formula & symmetry & system & theory & remark & result \\
\hline
1T-PtS$_2$ & - & (10$\bar{1}$0) in-plane biaxial strain of +3% & LDA & - & strain-induced change in total energy 12.03 meV/atom; half-trace of the in-plane stress tensor (compression negative) 3.850 GPa \\
Mo$_2$W$_5$ & R$\bar{3}$m, no. 166 & with the lattice vectors of Ta$_2$W$_5$ & HSE06 & - & lowest zone-centre optic mode frequency (negative when imaginary) 141.8 cm⁻¹ \\
Sc2PdAg & Immm & - & HISS & - & electronic DOS in a window of about ±0.4 eV centered on the Fermi energy 0.541 states/eV per atom \\
Cu$_2$CdSiS$_2$Te$_2$ & C2, no. 5 & under uniaxial strain of -1% in the [001] direction & PBEsol & - & lowest zone-centre optic mode frequency (negative when imaginary) 49.92 cm⁻¹ \\
AgZn2Ga & R3m & - & SOGGA & - & V/N 15 Å^3/atom \\
KGaTe$_2$ & I$\bar{4}$2d, no. 122 & - & B1WC & - & computed smallest direct gap 2.228 eV \\
Pd3Rh & Pm-3m & - & HSE06 & - & formation energy from the elements 0.1 eV per atom \\
Sn$_4$PbGeS$_2$Te$_4$ & Cm, no. 8 & - & HSE06 & doubtful: it includes the strain energy of another functional's geometry & excess enthalpy over a mechanical mixture of P3m1 Sn$_2$GeSTe$_2$ and P3m1 Sn$_2$PbSTe$_2$ -6.542 meV/atom \\
BaAg2Sn3 & P6/mmm & - & PBEsol & - & lowest zone-centre optic mode frequency (negative when imaginary) 33.04 cm⁻¹ \\
CaRhN & P42/mmc & - & AM05 & - & V/N 16 Å^3/atom \\
Ta$_4$N$_3$ & I4/mmm, no. 139 & - & r²SCAN+D3(BJ)-ATM+SOC & - & electronic DOS in a window of about ±0.2 eV centered on the Fermi energy 0.271 states/eV per atom \\
CdZn2S3 & Cc & at 8 GPa & r2SCAN & - & static dielectric constant 8 \\